[DFT-PBEsol] KSrCO3F (P-6m2), +1.5% uniaxial strain along [0001], other dimensions held: elastic strain energy = 0.848 meV atom⁻¹, σ (uniaxial, tension positive) = 1.476 GPa